Computed values

| Compound | Symmetry | Method | m$_e$* [m₀] |
|---|---|---|---|
| NiMn$_3$Cr$_2$(PO$_4$)$_6$ | P1 | r2SCAN+U | 12.00 |
| double perovskite Ca$_2$MgWO$_6$ | - | DFT-r2SCAN | 2.00 |
| AgGaO(SeO$_4$) | C2/c | DFT-r2SCAN | 0.35 |
| Ra(OH)Br·2H$_2$O | P4/nmm | r2SCAN+rVV10 | 0.36 |
| NaGeNbO$_5$ | P2$_1$/c | DFT-r2SCAN | 1.50 |
| LuTiO3Cl | C2/m | DFT-r2SCAN | 5.90 |
| PbS$_2$ | I4/mcm | DFT-r2SCAN | 0.20 |
| KCdCo$_2$Cl$_8$ | P-1 | r2SCAN+U+rVV10 | 14.00 |
| CrPSe$_3$ | Pnma | r2SCAN+rVV10 | 0.41 |
| Pb$_2$TiO$_4$ | Pnma | DFT-r2SCAN | 0.89 |
| Na$_4$PbGe$_2$Se$_6$ | C2 | r2SCAN+rVV10 | 0.42 |
| Cs$_4$Pm$_3$TmS$_8$ | R-3m | r2SCAN+rVV10 | 0.53 |
| Rb$_2$BaCdAs$_2$ | Pmc2$_1$ | r2SCAN+rVV10 | 0.15 |
| Ca$_2$PdO$_3$ | Immm | DFT-r2SCAN | 0.50 |
| Ba$_2$PuHfN$_4$ | P4mm | DFT-r2SCAN | 2.00 |
| Cs$_2$LiAu$_3$F$_{12}$ | R-3 | DFT-r2SCAN | 15.00 |
| FeThCl$_6$ | C2/c | r2SCAN+U+rVV10 | 31.00 |
| CdNi(SO4)2 | P-3m1 | r2SCAN+U | 2.60 |
| Ca$_6$N$_2$Te$_3$ | I4/mmm | r2SCAN+rVV10 | 0.75 |
| Tm$_2$O$_3$ | C2/m | DFT-r2SCAN | 1.00 |
| Ca$_2$SeI$_2$ | R-3m | r2SCAN+rVV10 | 0.78 |
| CuIn$_2$GeO$_6$ | P1 | DFT-r2SCAN | 17.00 |
| BeAlF$_5$ | C2/c | DFT-r2SCAN | 0.60 |
| InSnF4 | P-1 | DFT-r2SCAN | 1.30 |
| CaMg$_2$FeH$_8$ | P-3m1 | DFT-r2SCAN | 0.84 |
| CsK$_2$CoH$_6$ | R-3 | DFT-r2SCAN | 0.69 |
| CuPtO$_2$ | Pmna | DFT-r2SCAN | 1.50 |
| Tl$_2$Ta$_2$(HP$_5$O$_{16}$)(PO$_4$)$_2$ | P2$_1$/m | DFT-r2SCAN | 2.30 |
| AgSeO3 | No. 12 | r2SCAN+rVV10 | 2.00 |
| Ag2CuAsSe4 | I-4 | HSE06 + SOC | 0.08 |
| CaFe2O4-type SrY$_2$O$_4$ | - | DFT-r2SCAN | 0.82 |
| C$_6$H$_{16}$Ag$_2$Cl$_4$N$_2$ | P2$_1$/c | r2SCAN+rVV10 | 0.90 |